Simulation summary

Calculations on 3R-tungsten(IV) selenide with vdW-DF-cx yield a total magnetic moment per atom of 0.0 μB/atom.

Calculations on monoclinic Tl₂GaGe₂Si₂BO₁₂ (C2/c, monoclinic) with r2SCAN yield a theoretical VBM–CBM gap of 4.7 eV.

With HSE06, we obtain for orthorhombic LaYO3 (Pnma) an E_form of -3.6 eV per atom.

With r2SCAN, we obtain for tetragonal Ge₃Si (P4̄m2, tetragonal) (temperature: 300) a largest eigenvalue of κ_lat (r2SCAN, phonon BTE, T = 300 K) of 57.76 W m-1 K-1, an average LTC at 300 K excluding isotope scattering, from r2SCAN Boltzmann transport calculations of 64.01 W m-1 K-1, a four-phonon scattering rate of heat-carrying phonons normalized to their total rate at 300 K (Boltzmann equation, r2SCAN functional) of 6.9 %, a Λ at κ_cum/κL = 0.5 (r2SCAN phonon BTE, 300 K) of 428.4 nm, a r2SCAN phonon thermal conductivity in the a direction at 300 K from Boltzmann transport theory of 57.76 W m-1 K-1 and a b-axis lattice thermal conductivity at 300 K from the Boltzmann transport equation with r2SCAN of 57.76 W m-1 K-1.

Calculations on hexagonal CaGeSeO₆ (P6̄c2, hexagonal) (temperature: 300) with r2SCAN yield a r2SCAN BTE lattice thermal conductivity along c at 300 K of 7.51 W m-1 K-1.

With r2SCAN+rVV10, we obtain for tetragonal Be₃PtTe₄ (P4₂/mmc, tetragonal) (temperature: 300) a largest eigenvalue of κ_lat (r2SCAN, phonon BTE, T = 300 K) of 31.06 W m-1 K-1, an average LTC at 300 K excluding isotope scattering, from r2SCAN Boltzmann transport calculations of 27.40 W m-1 K-1, a four-phonon scattering rate of heat-carrying phonons normalized to their total rate at 300 K (Boltzmann equation, r2SCAN functional) of 7.2 %, a Λ at κ_cum/κL = 0.5 (r2SCAN phonon BTE, 300 K) of 92.4 nm, a r2SCAN phonon thermal conductivity in the a direction at 300 K from Boltzmann transport theory of 31.06 W m-1 K-1 and a b-axis lattice thermal conductivity at 300 K from the Boltzmann transport equation with r2SCAN of 31.06 W m-1 K-1.

With r2SCAN, we obtain for La8Ge10Si8O13 (P-3m1) a total magnetic moment per atom of 0.0 μB/atom.

Calculations on CaPbSe2 (R-3m) with r2SCAN's harmonic phonons yield a band-gap ZPR (fixed lattice, r2SCAN phonons) of -69 meV and a ΔEg(300 K) at fixed lattice parameters with r2SCAN phonons of -138 meV.

With HSE06, we obtain for Cr2O3 (R-3c) (wavelength: 193) a real part of the complex refractive index at 193 nm from HSE06 bands of 2.72 and a birefringence at 193 nm from the HSE06 band structure of 0.042.

Calculations on monoclinic Bi₄O₄TeS (P2/m, monoclinic) with HSE06 yield a theoretical smallest valence-to-conduction band separation at the same k-point of 1.34 eV and a density of 9.23 g/cm^3.

Calculations on monoclinic Ti₂N₂F (C2/c, monoclinic) with r2SCAN yield a density of 4.32 g/cm^3, an energy relative to the most stable decomposition products of 195 meV per atom, a cohesive energy Ec of 6.10 eV per atom and a density of states at the Fermi level of 0.48 per eV per atom.

Calculations on BiSbSeS3 (C2/m) with r2SCAN+rVV10 yield a cell volume per atom of 25 Å3/atom.

With Boltzmann equation in r2SCAN, we obtain for sapphire (aluminum(III) oxide) a Wigner coherence term as a fraction of the total lattice thermal conductivity at 300 K (r2SCAN, Boltzmann transport) of 1.71 %, a r2SCAN Boltzmann-transport lattice thermal conductivity anisotropy (highest/lowest direction) at 300 K of 1.10, a κ_lat along the lowest-conductivity axis (T = 300 K, BTE, r²SCAN) of 34.67 W m-1 K-1, a mean relative phonon linewidth at 300 K (BTE, r2SCAN) of 0.73 % and a directionally averaged lattice contribution to the thermal conductivity at 300 K (DFT, r2SCAN) of 35.8 W m-1 K-1. As measured, it has a thermal conductivity of 36 W/(m K) (α, 298 K, dense).

Calculations on Sc3NCl3 (I4132) with r2SCAN yield a Fermi velocity (RMS average) of 2.03 10⁵ m/s, a plasma frequency along the a axis of 2.06 eV, a b-axis plasma frequency of 2.06 eV and an unscreened plasma frequency along c of 2.06 eV.

With r2SCAN, we obtain for Hf3Zr2NbN6 (C2/m) an E_form of -1.8 eV per atom.

With r2SCAN+rVV10, we obtain for monoclinic Cs₂CdGeTe₄ (C2/c, monoclinic) a density of 4.82 g/cm^3, an energy relative to the most stable decomposition products of 11 meV per atom and a cohesive energy Ec of 2.86 eV per atom.